First-principles data

## hydroxylated anatase TiO₂(001) at 4.7 terminal OH per 100 Å² after adsorbing 0.8 HCl per 100 Å², surface unit cell of 1.28 nm²
r²SCAN+rVV10 results
remark: a rebuilt layer, which a real surface needn't reach; from a provisional projection
mean Cl-Ti ICOHP for added Cl bonded to 1 Ti: -3.12 eV
mean ICOBI per Cl–Ti bond, added Cl with 1 Ti neighbors: 0.56